According to r2SCAN+rVV10//rev-vdW-DF2, splitting of chemisorbed SiHCl2 into adsorbed SiCl2 and a hydrogen adatom on Si-terminated MoSi2(112) with the tetragonal structure (remark: not checked against measurements) has a reaction energy at infinite separation of the adsorbed species of -0.31 eV. At the harmonic transition-state theory on rev-vdW-DF2 level, *CH3CC + *O → *CH2CC + *OH on Ni(111) (remark: this method missed its lab check on barriers) shows a log10(kf/s⁻¹) at 200 °C, per site at unit coverages of 0.8, a log10(kf/s⁻¹) at 300 °C, per site at unit coverages of 2.9, a log10(kf/s⁻¹) at 400 °C, per site at unit coverages of 4.3 and a log10 of the backward rate constant in site⁻¹ s⁻¹ at 300 °C and unit coverages of 6.2. At the r2SCAN with a full core hole level, an O atom (neighbours Ga at 1.85 Å (which has 4 O), Zn at 1.94 Å (4 O), Ga at 1.95 Å (5 O)) in amorphous InGaZnO4 (quenched sample no. 8, free of defects, convolved with a 1 eV broadening function, energies calibrated on the observed peak of ZnO) (remark: such values missed their lab check; a learned potential made the glass) shows an O K-edge absorption onset at a cross section of 0.25 Mb of 532.34 eV, an O K-edge XAS centroid (528–548 eV) of 538.81 eV and an O K-edge absorption peak energy (single peak) of 536.7 eV. According to transition-state theory on rev-vdW-DF2 with r2SCAN+rVV10's prefactor, an adsorbed Ta monomer on graphene (remark: the same calculation in r2SCAN+rVV10 missed its lab check on barriers) has a hopping rate per path in the easiest direction at 25 °C of 38 s⁻¹, a hopping rate per path in the easiest direction at 100 °C of 5900 s⁻¹, a hopping rate per path in the easiest direction at 250 °C of 1.9e+06 s⁻¹ and a hopping rate per path in the easiest direction at 400 °C of 4.6e+07 s⁻¹.